compound & space group & case & method & result \\
\hline
cubic TiN & Fm$\bar{3}$m & cleavage along a (100) plane doped with Ni at Ti sites, Ni coverage 2.79 nm⁻², i.e. 1 per 4 surface primitive cells, neutral supercell, 2.12 Å interplanar spacing at the cut, both fracture faces terminated by Ti and N & r2SCAN & traction at a rigid opening displacement of 0.25 Å 28.1 GPa; traction at a rigid opening displacement of 0.38 Å 30.4 GPa; traction at a rigid opening displacement of 0.45 Å 30.1 GPa; traction at a rigid opening displacement of 0.65 Å 26.6 GPa; traction at a rigid opening displacement of 0.9 Å 19.6 GPa; traction at a rigid opening displacement of 1.4 Å 9.09 GPa \\
Fe & Im-3m & cleavage through a sheet of As on Fe sites in the (100) plane, 3.22 As per nm² or 1 per 4 primitive cells of the plane, neutral cell, cut between atomic planes 1.39 Å apart & PBEsol & traction at a rigid opening displacement of 0.25 Å 25.3 GPa; traction at a rigid opening displacement of 0.45 Å 33.6 GPa; traction at a rigid opening displacement of 0.59 Å 35.2 GPa; traction at a rigid opening displacement of 0.65 Å 34.9 GPa; traction at a rigid opening displacement of 0.9 Å 30.6 GPa; traction at a rigid opening displacement of 1.4 Å 17.7 GPa \\